First-principles data

## monolayer In2Te3 in the α-In2Se3 structure, relaxed from a polar start, fourfold metal below and sixfold above
GGA-PBEsol results
remark: not checked against measurements
valence band maximum relative to the vacuum above: -5.489 eV
conduction band minimum relative to the vacuum above: -4.811 eV

## In-Ga-Zn oxide (amorphous, 3:2:1 metal atomic ratio), O atom (neighbours Ga at 1.86 Å (which has 5 O), In at 2.10 Å (6 O), In at 2.12 Å (6 O)), defect-free, quenched sample 7, 1 eV broadening, energy scale calibrated to ZnO's measured peak
LAK with a full core hole on r²SCAN geometries results
remark: not checked against measurements; a learned potential made the glass
peak cross-section of the O K-edge absorption (1st of 2 peaks): 0.93 Mb
peak cross-section of the O K-edge absorption (2nd of 2 peaks): 0.68 Mb

## adsorption structure of BCl3 on bare, non-hydroxylated m-ZrO2(001), coverage 0.93 per nm², intact
r²SCAN+rVV10 results
remark: not checked against measurements; the surface is metastable, as it has a lower form; at best metastable, as a reacted form is lower in r2SCAN+rVV10; a bond of the surface opens
adsorption energy (negative if bound): -3.07 eV

## hexagonal ZnO (P6_3mc), (0001) facet, wurtzite structure, 20.9 Å slab, with a stepped cut in a cell of 6.48 × 6.48 Å at 60°, on one of the slab's two faces, for the Zn atom 1.65 Å below the outermost atom
r²SCAN results
remark: may depend on the slab's thickness
Bader charge: 1.23 e
shortest Zn-O distance: 1.878 Å

## an O vacancy near the interface of amorphous HfO2 on amorphous Al2O3, 5.5 Å into the amorphous HfO2 from interface 1, at a site bonded to 3 Hf
TASK results
remark: one site in one model; not converged with the cell's size; a lower structure may be missing; the same calculation in HSE06 missed its lab check
transition level above valence band of amorphous HfO2 (+2/0): 4.00 eV

## amorphous indium zinc oxide with an atomic In:Zn ratio of 5:1, In atom (bonded to 5 O; 3.84 Å from the defect) at interstitial H (charge -1; as H on metal; nearest metals In at 1.8 Å, In at 1.9 Å, In at 3.0 Å, In at 3.5 Å and Zn at 3.6 Å)
HSE06 on r²SCAN geometries results
remark: such values missed their lab check, which had only other elements; a learned potential made the glass; usually not the lowest form at this charge; the sign means little, as η is near 1
quadrupole coupling C_Q of ¹¹⁵In: 215 MHz

## hydroxylated h-La2O3(0001) (10.0 OH nm⁻²), band of the bend of OH bonded to three La (mixed with the bend of OH bonded to two La; the 2nd highest in wavenumber of 4 such; one mode per cell) at the reacting site before the step O-H* + HfCl4 → O-HfCl3* + HCl, 1.2 nm² cell
GGA-PBEsol results
remark: such values missed their lab check in r2SCAN+rVV10; one of several forms of this termination
harmonic wavenumber: 847 cm-1

## reaction NH3* + O* → NH2* + OH* on Ru(10-15) precovered with 8.9 O per nm², 1.35 nm² cell
harmonic transition-state theory on optB88-vdW//rev-vdW-DF2 results
remark: the same calculation in rev-vdW-DF2 missed its lab check on clean surfaces' barriers; the layer rearranges into a higher form than its reference, and a lower one may exist; the search may have missed a lower arrangement of the layer
log10 of the forward rate constant in s⁻¹ (200 °C, per site at unit coverages): 0.6
log10 of the forward rate constant in s⁻¹ (300 °C, per site at unit coverages): 2.8
log10 of the forward rate constant in s⁻¹ (400 °C, per site at unit coverages): 4.3